LDA gives ordered In4.5Ga0.5Pb [P4/mmm] a DOS near EF (about ±0.4 eV) of 0.470 states/eV per atom. optB88-vdW predicts that C10H6Cl2N2S2 [P-1] (at 3 GPa) has a calculated band gap of 2.25 eV. As measured, MnS (α, Fm-3m) has an ordered moment of 5 μB (for Mn, low temperature, neutron diffraction). LDA gives manganese sulfide (MnS) [P42/mnm] a largest atomic spin magnetic moment of 3.629 Bohr magnetons. PBEsol predicts that Al6ScBSb8 [P3m1] (remark: without LO-TO splitting) has an ω_max(Γ) of 524 1/cm.